Simulation summary

[LAK on r2SCAN geometries] amorphous phase of In-Ga-Zn-O with 1:3:6 cation stoichiometry, O atom (bonded to 1 Ga and 2 Zn; to 2 Ga and 1 Zn without the defect; 3.68 Å from the defect) at interstitial H (charge +1; as a hydroxyl; nearest metals Ga at 2.4 Å, Zn at 2.4 Å, Zn at 2.6 Å, Ga at 3.2 Å and Zn at 3.4 Å) (remark: such values missed their lab check; a learned potential made the glass): quadrupole coupling C_Q of ¹⁷O = -2.76 MHz
[HSE06 on r2SCAN geometries] amorphous InGaZnO4 of low density (5.24 g/cm³), O atom (bonded to 1 In, 1 Ga and 1 Zn; 3.90 Å from the defect) at interstitial H (charge +1; as a hydroxyl; nearest metals Ga at 2.4 Å, Zn at 2.5 Å, In at 2.9 Å, Zn at 2.9 Å and Zn at 3.0 Å) (remark: such values missed their lab check; a learned potential made the glass; includes a lasting rearrangement of the glass): quadrupole coupling C_Q of ¹⁷O = 3.19 MHz
[HSE06 on r2SCAN geometries] amorphous In-Ga-O with In:Ga = 3:1, O atom (bonded to 3 Ga; 3.58 Å from the defect) at interstitial H (charge -1; as a hydroxyl; nearest metals In at 2.7 Å, In at 2.7 Å, In at 2.7 Å, Ga at 2.8 Å and In at 3.2 Å) (remark: such values missed their lab check; a learned potential made the glass; metals trap two of the electrons, and in HSE06 such forms are almost never as stable as charge +1; includes a lasting rearrangement of the glass): quadrupole coupling C_Q of ¹⁷O = 7.07 MHz
[r²SCAN] amorphous In-Ga-Zn oxide (In:Ga:Zn = 2:1:2), O atom (bonded to 3 In and 1 Ga; 3.28 Å from the defect) at an O vacancy holding two H (charge 0; as two H on metals; the missing O was bonded to 1 In, 1 Ga and 2 Zn; nearest metals Zn at 2.0 Å, Zn at 2.0 Å, Ga at 2.5 Å, In at 2.8 Å and Zn at 3.1 Å) (remark: such values missed their lab check; a learned potential made the glass; includes a lasting rearrangement of the glass): quadrupole coupling C_Q of ¹⁷O = 3.24 MHz, field-gradient asymmetry η = 0.80
[r2SCAN with semicore states] amorphous phase of In-Ga-Zn-O with 5:1:6 cation stoichiometry, O atom (bonded to 1 In, 1 Ga and 2 Zn at 1.85 to 2.11 Å), defect-free, quenched sample 4 (remark: such values missed their lab check; a learned potential made the glass): quadrupole coupling C_Q of ¹⁷O = 2.89 MHz
[r²SCAN] amorphous In-Ga-Zn oxide (In:Ga:Zn = 2:2:1), O atom (bonded to 2 In and 2 Zn at 1.92 to 2.30 Å), defect-free, quenched sample 8 (remark: such values missed their lab check; a learned potential made the glass): quadrupole coupling C_Q of ¹⁷O = 2.60 MHz, field-gradient asymmetry η = 0.81
[r²SCAN] amorphous phase of In-Ga-Zn-O with 1:1:2 cation stoichiometry, O atom (bonded to 1 Ga and 3 Zn at 1.89 to 2.07 Å), defect-free, quenched sample 1 (remark: such values missed their lab check; a learned potential made the glass): quadrupole coupling C_Q of ¹⁷O = -3.09 MHz, field-gradient asymmetry η = 0.42
[r²SCAN] amorphous Ga-Zn oxide (Ga:Zn = 1:2), O atom (bonded to 2 Ga and 2 Zn; 3.09 Å from the defect) at an O vacancy holding one H (charge +1; as H on metal; the missing O was bonded to 2 Ga and 1 Zn; nearest metals Ga at 1.8 Å, Zn at 1.9 Å, Zn at 2.5 Å, Ga at 3.2 Å and Zn at 3.6 Å) (remark: such values missed their lab check; a learned potential made the glass; includes a lasting rearrangement of the glass): quadrupole coupling C_Q of ¹⁷O = 1.54 MHz, field-gradient asymmetry η = 0.80
[r²SCAN] amorphous Ga-Zn-O with Ga:Zn = 1:5, O atom (bonded to 2 Ga and 1 Zn at 1.83 to 1.97 Å), defect-free, quenched sample 2 (remark: such values missed their lab check; a learned potential made the glass): quadrupole coupling C_Q of ¹⁷O = 5.32 MHz, field-gradient asymmetry η = 0.73
[r²SCAN] amorphous phase of In-Ga-Zn-O with 5:1:3 cation stoichiometry, O atom (bonded to 2 In and 1 Ga at 1.82 to 2.20 Å), defect-free, quenched sample 2 (remark: such values missed their lab check; a learned potential made the glass; the sign means little, as η is near 1): quadrupole coupling C_Q of ¹⁷O = -4.55 MHz, field-gradient asymmetry η = 0.92
[LAK on r2SCAN geometries] amorphous In-Ga-Zn oxide (In:Ga:Zn = 1:3:2), O atom (bonded to 2 Ga and 1 Zn; 3.31 Å from the defect) at an O vacancy holding one H (charge -1; as H on metal; the missing O was bonded to 1 In, 1 Ga and 1 Zn; nearest metals Zn at 1.5 Å, Ga at 1.6 Å, In at 2.4 Å, Ga at 3.1 Å and Zn at 3.3 Å) (remark: such values missed their lab check; a learned potential made the glass; the structure isn't a minimum in HSE06; metals trap two of the electrons, and in HSE06 such forms are almost never as stable as charge +1): quadrupole coupling C_Q of ¹⁷O = 4.88 MHz
[LAK on r2SCAN geometries] amorphous phase of In-Ga-Zn-O with 1:4:1 cation stoichiometry, O atom (bonded to 2 Ga and 1 Zn at 1.83 to 1.92 Å), defect-free, quenched sample 1 (remark: such values missed their lab check; a learned potential made the glass): quadrupole coupling C_Q of ¹⁷O = 4.57 MHz
[r²SCAN] a-In2O3, O atom (neighbours In at 2.05 Å (which has 4 O), In at 2.12 Å (6 O), In at 2.20 Å (5 O); 2.12 Å from the defect) at an O vacancy (charge +2; the missing O was bonded to 4 In; nearest metals In at 2.2 Å, In at 2.5 Å, In at 2.9 Å, In at 3.0 Å and In at 3.6 Å) (remark: such values missed their lab check; a learned potential made the glass): quadrupole coupling C_Q of ¹⁷O = -2.44 MHz, field-gradient asymmetry η = 0.50